Calculated properties

According to HSE06, Al4GaN3As2 [P1] has an energy of mixing from Ga5N3As2 and Al5N3As2 in the C2 structure of 16.42 meV/atom.